We ran r²SCAN on an O atom (bonded to 2 Ga and 1 Zn; 3.65 Å from the defect) at interstitial H (charge -1; as H on metal; nearest metals Ga at 1.6 Å, Ga at 2.3 Å, Ga at 2.6 Å, Ga at 3.0 Å and Ga at 3.2 Å) in amorphous Ga-Zn oxide (Ga:Zn = 5:1) (remark: not checked against measurements; a learned potential made the glass; usually not the lowest form at this charge; without the cell's charged background, about 0.2 eV higher per unit of positive charge; with the core hole its sign may differ) and found that its O 1s XPS binding energy shift (initial-state approximation) referenced to the mean of all O sites in the defect-free film is -0.31 eV and its change in the atom's initial-state O 1s binding energy on introducing the defect is -0.10 eV.

We ran LC-ωPBE-D3(BJ)/SMD//B3LYP-D4 on the Si–N bond-breaking reaction between HF2⁻ and a cluster mimicking silicon nitride (SiF3-N(SiH3)2) under aqueous conditions (no further explicit waters, etchant at 1 mol/L, associative path) (remark: this method missed its lab check; with so few waters the barrier may be far off; ωB97M-V's Si-N barriers are far below those from measured etch rates) and found that its ΔG‡(25 °C, largest rise from reactants or any earlier minimum) is 49.0 kJ/mol and its log10(k_Eyring/s⁻¹) per bond at 25 °C with 1 mol/L etchant is 4.2.

When an N atom (bonded to 2 C and Zr, and to Al of the surface) of intact adsorbed Zr(NEtMe)4 on amorphous Al2O3 surface at a coverage of 7.2 OH per nm² (coverage 0.45 per nm²) is calculated with HSE06 ΔSCF on r²SCAN+rVV10 geometries (remark: not checked against measurements; one small patch, and a learned potential made the glass; the surface is metastable, as it has a lower form; at best metastable, as a reacted form is lower; a bond of the surface opens), the N 1s binding energy shift relative to N bonded to 2 C and Zr in gas-phase TEMAZ is 0.78 eV.

When Si(CH3)2(N(C(CH3)(NCH3))(CH3))(ads) → Si(CH3)(N(C(CH3)(NCH3))(CH3))(ads) + CH3(ads) on Co(0001) is calculated with r²SCAN+rVV10//rev-vdW-DF2 (remark: the same calculation in rev-vdW-DF2 missed its lab check), the activation energy from the adsorbed reactant is 0.72 eV.

When an ordered monolayer of the carboxylic acid C13H26O2 (R-COOH → RCOO* + ½ H2, R = dodecyl) on clean Ni(111) (3.85 molecules per nm², 1 per cell) is calculated with rev-vdW-DF2 (remark: this kind of calculation missed its lab check; such changes were mostly too negative), the overlayer-induced change in work function ΔW is -1.33 eV.

We ran r²SCAN+rVV10//rev-vdW-DF2 on BH3* dissociation to BH2* + H* on Cl/Ir(111) with 7.8 Cl atoms/nm² (1.03 nm² cell) (remark: the same calculation in rev-vdW-DF2 missed its lab check on clean surfaces' barriers; the layer rearranges into a higher form than its reference, and a lower one may exist; an adsorbed state may be short-lived; the search may have missed a lower arrangement of the layer; the saddle is mainly another motion than the bond's breaking; further bonds break past the saddle) and found that its Ea of the reverse step, with the products adsorbed apart as the reference is 0.02 eV.

When O interstitial near the amorphous HfO2/amorphous InGaZnO4 interface (0.7 Å into the amorphous InGaZnO4 from interface 1, bonded to 1 In + 1 O at charge +1, bonded to 1 Ga + 1 In + 1 Zn at charge -2) is calculated with HSE06 (remark: one site in one model; a metastable level; the glass itself may hold the carrier; includes a wider rearrangement of the stack; the defect moves or rebonds away from this site; not converged with the cell's size; its depth differs with its charge; this method missed its lab check; includes rebonding), the ε_vert(-1→-2) − E_VBM(a-InGaZnO4) is 3.67 eV, the reorganisation energy released in charge state -2 after vertical charge transition from -1 is 1.74 eV, the ε_vert(-2→-1) − E_VBM(a-InGaZnO4) is 0.49 eV, the reorganisation energy released in charge state -1 after vertical charge transition from -2 is 1.43 eV and the mass-weighted atomic displacement on charge capture or emission, ΔQ (-1/-2) is 22.9 amu^½ Å.

When a 3-atom gold nucleus on the clean NiAl(110) surface (unreacted with the surface) is calculated with r²SCAN+rVV10 (remark: this method missed its lab check), the E(heaped or upright) − E(flat-lying) is 0.84 eV.